{"compound": "1.15 µm of AlGaP2, doped to 1e15 cm⁻³", "method": "VASP (mBJ)", "reverse bias at breakdown [V]": 71.2, "electron ionization threshold Eth [eV]": 3.52, "electron drift velocity under breakdown conditions [10⁷ cm/s]": 0.647}
{"compound": "Rb2Cu9S6", "space_group": "Pm", "system": "no spin", "method": "r²SCAN", "volume [A^3/atom]": 18.7}
{"compound": "PdPb2", "space_group": "I4/mcm", "method": "r²SCAN+rVV10", "magnetic moment per atom [μB per atom]": 0.00}
{"compound": "half-Heusler NiZnSb", "method": "r²SCAN", "volume [A^3/atom]": 17.0}
{"compound": "NaAl₃Ti₂O₉", "space_group": "R3̄, No. 148", "method": "r²SCAN", "magnetic moment per atom [μB per atom]": 0.00}
{"compound": "Cu₂Zn₄Si₂O₉", "space_group": "Cmc2₁, No. 36", "method": "r²SCAN", "volume [A^3/atom]": 13.0}
{"compound": "HfO2: monoclinic HfO2 with 1 O and 2 Ta added, and 2 Hf removed, in charge state +1, structure 8ec7c3", "method": "Our DFT code (PBEsol)", "ΔE vs. initial structure [eV]": -1.98}
{"compound": "As₄XeKrO₆", "space_group": "P1, No. 1", "method": "r²SCAN with spin-orbit coupling", "r2SCAN+SOC band gap [eV]": 4.73}
{"compound": "RbAlP₂O₆Cl₂", "space_group": "P3̄m1, No. 164", "method": "r²SCAN", "volumetric mass density [g/cm^3]": 2.60, "formation energy ΔEcp relative to the most competing phases [meV/atom]": 71, "energy of cohesion [eV atom⁻¹]": 4.93}
{"compound": "ZrP2", "space_group": "Pnma", "method": "r²SCAN", "magnetic moment per atom [μB per atom]": 0.00}
{"compound": "Cu3PaTe4", "space_group": "P-43m", "method": "HSE", "computed Eg^dir [eV]": 1.19}
{"compound": "HfPt₂", "space_group": "Pnma, No. 62", "method": "r²SCAN", "volume [A^3/atom]": 16.8}
{"compound": "beryllium-doped GaAs with a dopant concentration of 10^20.5 cm⁻³, grown at 900 °C and anion share 0.7", "method": "VASP (PBEsol with hybrid band edges)", "remark": "in holes, at the solubility limit", "log10 of the maximum achievable doping in cm⁻³": 20.26}
{"compound": "InP with 9×10¹⁴ cm⁻³ Zn at +0.53% strain", "method": "VASP (r²SCAN)", "remark": "the next with an even envelope", "energy gap to the next level [meV]": 24.6}
{"compound": "CaNiSiH", "space_group": "Pnma, No. 62", "method": "r²SCAN+rVV10", "magnetic moment per atom [μB per atom]": 0.00}
{"compound": "MgRh₆As₄", "space_group": "P6̄m2, No. 187", "method": "r²SCAN", "ΔEf [eV atom⁻¹]": -0.58}